* cubic SnZn6O8 (Fm-3m, #225): optPBE-vdW bulk modulus 134 GPa
* Mg2BiSbO6 (R-3): r2SCAN+rVV10 atomic volume 12.5 Å^3/atom
* alpha-cristobalite GeO2: HISS calculated electronic band gap 6.83 eV; vs expt.: GeO2 (amorphous): optical gap 5.63 eV
* orthorhombic PdTi5 (Cmmm, #65), under uniaxial strain of +3% in the [100] direction: DFT-r2SCAN atomic volume 16.6 Å^3/atom
* chalcopyrite In0.5Ga0.5As: DFT-r2SCAN density 5.453 g/cc, mean NN distance 2.507 Å, length of lattice vector a 5.899 Å, unit cell dimension c 11.70 Å, avg. NN distance at the As site (4 neighbors) 2.551 Å
* monoclinic GaMnP2O8 (C2, #5): BEEF-vdW atomic volume 14.4 Å^3/atom
* hexagonal AlNbZrC (P-6m2, #187): DFT-r2SCAN ρ_ph(300 K) in the ab plane 34.09 μΩ·cm, phonon-limited resistivity along the c axis at room temperature 60.00 μΩ·cm, electron-phonon interaction constant lambda 0.384, electron mean free path at room temperature 6.127 nm
* cubic PbCoFeMo (F-43m, #216), in the unit cell of CrFeCoPb: PBEsol+SOC mean density of states in a window of roughly ±0.2 eV centred on E_F 0.899 states/eV per atom, maximum atom-resolved spin moment 1.365 μ_B, largest orbital moment magnitude on any atom 0.061 μ_B
* trigonal Al3InSc2N6 (P-3m1, #164), (0001)-plane biaxial strain: +1.6%: DFT-r2SCAN (remark: without LO-TO splitting) ω_max(Γ) 736 cm^-1
* monoclinic AlScO3 (P21/m, #11), (100)-plane biaxial strain: +3%: MACE-MPA-0 (machine-learned potential) strain energy 16.18 meV atom⁻¹, average in-plane stress (tensile positive) 6.968 GPa
* rhombohedral Al3BAs4 (R3m, #160): MACE-MPA-0 (machine-learned potential) formation energy from the elements -0.20 eV/atom
* trigonal PbSrF6 (P312, #149): DFT-PBEsol bulk modulus 19 GPa
* rock-salt LaP (Fm-3m): DFT-r2SCAN longitudinal wave speed c_L in a polycrystal 5.269 km s⁻¹, shear sound speed (polycrystalline) 3.079 km s⁻¹, Θ_D (elastic) 335.2 K
* rhombohedral CuK5Sb2 (R-3m, #166): GW (G0W0 from PBE) calculated electronic band gap 1.49 eV
* monoclinic Sb2S2Te (Cm, #8): rVV10 length of lattice vector a 7.113 Å, b 4.108 Å, unit cell dimension c 9.806 Å, density 5.199 g/cc, mean NN distance 2.877 Å, average distance between Sb and its 6 nearest neighbours 2.917 Å
* orthorhombic Ag2GeSeTe2 (Cmc21, #36): DFT-HSE06 calculated lowest direct band-gap energy E_dir 0.694 eV